Computed values

Task: estimate the PET-OMat-S (machine-learned potential) result for NbTiCrN3 (P3m1, trigonal).
Answer: elastic constant C44 150.6 GPa, Poisson's ratio (Hill average) 0.286, longitudinal speed of sound in a polycrystal 7.844 km/s, transverse speed of sound in a polycrystal 4.296 km/s and elastic Debye temperature 666.7 K

Task: estimate the PBE result for B4PN3 (P-43m, cubic).
Answer: elastic constant C44 296.2 GPa, Poisson's ratio (Hill average) 0.142, Vickers hardness (empirical estimate) 39.44 GPa, longitudinal speed of sound in a polycrystal 13.85 km/s, transverse speed of sound in a polycrystal 8.949 km/s and elastic Debye temperature 1501 K

Q: What does PET-OMat-S (machine-learned potential) give for Sn6Co6Mg (P6/mmm, hexagonal)?
A: The elastic constant C44 is 30.01 GPa.

Q: What does PET-OMat-S (machine-learned potential) give for TaSi2C3 (I-4m2, tetragonal)?
A: The elastic constant C44 is 55.72 GPa, the Poisson's ratio (Hill average) is 0.330, the longitudinal speed of sound in a polycrystal is 6.787 km/s, the transverse speed of sound in a polycrystal is 3.422 km/s and the elastic Debye temperature is 502.8 K.

Q: What does PET-OMat-S (machine-learned potential) give for TaSi6C7 (R3m, rhombohedral)?
A: The elastic constant C44 is 84.06 GPa.

Q: What does r²SCAN give for vanadium nitride (P63mc, hexagonal) (on the lattice of AlN)?
A: The elastic constant C44 is 46.46 GPa.

Task: estimate the PBE result for In6Sb5Bi (P-4m2, tetragonal).
Answer: elastic constant C44 23.78 GPa

Q: What does MACE-MPA-0 (machine-learned potential) give for Au5Cu3 (I4/mmm, tetragonal)?
A: The elastic constant C44 is 51.85 GPa, the Poisson's ratio (Hill average) is 0.389, the longitudinal speed of sound in a polycrystal is 3.405 km/s, the transverse speed of sound in a polycrystal is 1.454 km/s and the elastic Debye temperature is 194.0 K.

Task: estimate the SevenNet-l3i5 (machine-learned potential) result for Ni2CoFe (R-3m, rhombohedral).
Answer: elastic constant C44 79.71 GPa, Poisson's ratio (Hill average) 0.205, longitudinal speed of sound in a polycrystal 5.264 km/s, transverse speed of sound in a polycrystal 3.205 km/s and elastic Debye temperature 475.2 K

Task: estimate the SevenNet-0 (machine-learned potential) result for Nb2CaPbO6 (P4/mmm, tetragonal).
Answer: elastic constant C44 29.79 GPa

Q: What does PET-OMat-S (machine-learned potential) give for GaNi2Nb8Si (P422, tetragonal)?
A: The elastic constant C44 is 88.70 GPa, the Poisson's ratio (Hill average) is 0.305, the longitudinal speed of sound in a polycrystal is 5.916 km/s, the transverse speed of sound in a polycrystal is 3.134 km/s and the elastic Debye temperature is 410.2 K.

Q: What does EAM (force field) give for CoCu (P63/mmc)?
A: The elastic constant C44 is 43.09 GPa, the Poisson's ratio (Hill average) is 0.312, the longitudinal speed of sound in a polycrystal is 4.892 km/s, the transverse speed of sound in a polycrystal is 2.559 km/s and the elastic Debye temperature is 377.1 K.

Q: What does PBE+D3(BJ) give for zinc germanium nitride (R3m, rhombohedral)?
A: The elastic constant C44 is 68.44 GPa.

Task: estimate the PET-OMat-S (machine-learned potential) result for Co5Ru3 (P-6m2).
Answer: elastic constant C44 98.97 GPa, Poisson's ratio (Hill average) 0.275, longitudinal speed of sound in a polycrystal 6.046 km/s, transverse speed of sound in a polycrystal 3.369 km/s and elastic Debye temperature 484.8 K

Task: estimate the MACE-MPA-0 (machine-learned potential) result for K2Si2O5 (I41/a).
Answer: elastic constant C44 29.92 GPa, Poisson's ratio (Hill average) 0.326, longitudinal speed of sound in a polycrystal 6.583 km/s, transverse speed of sound in a polycrystal 3.344 km/s and elastic Debye temperature 435.3 K

Task: estimate the PBE result for ordered SnS0.5Se0.5 (R-3m, rhombohedral) (on the lattice of Pb2SSe).
Answer: elastic constant C44 31.63 GPa, Poisson's ratio (Hill average) 0.215, longitudinal speed of sound in a polycrystal 3.714 km/s, transverse speed of sound in a polycrystal 2.237 km/s and elastic Debye temperature 241.0 K